[PBEsol] MgY2Te4 (C2/m): softest optical mode frequency at q = 0 (negative if unstable) = 61.49 cm^-1
[HSE12] Mg2MnSe3 (Imm2), (100) surface, 8.4 Å film (remark: not the ground state): VBM depth below vacuum = 6.61 eV
[r²SCAN] Y2ZnAl (Fm-3m), Mg substituting for Zn, 1 in 8: N(E) within ~0.4 eV of EF = 0.565 states/eV per atom
[r²SCAN] Hf3Zn2In(101) surface (P4/mmm), 11.7 Å thick film: average nearest-neighbour interatomic distance = 2.856 Å, film thickness (nucleus to nucleus) = 10.52 Å, shortest interatomic distance = 2.770 Å
[SevenNet-l3i5 (machine-learned potential)] Rb2TiF5 (Immm): Voigt–Reuss–Hill shear modulus = 11.38 GPa, E_Hill = 30.66 GPa, Poisson's ratio (Hill) = 0.347, polycrystalline longitudinal elastic wave velocity vl = 3.809 km s⁻¹, transverse wave speed cT in a polycrystalline solid = 1.843 km s⁻¹, θD from the mean sound velocity = 229.3 K
[HSEsol] Cd2ZnSeTe2(100) surface (I-4m2), 8.8 Å thick film: theoretical energy band gap = 2.10 eV
[HSE06] Pb3SnS2Se2(110) surface (P4/mmm), 11.9 Å thick film: theoretical energy band gap = 1.67 eV
[N12] Zr4Co(010) surface (Ibam), 6.3 Å thick film: theoretical energy band gap = 0.00 eV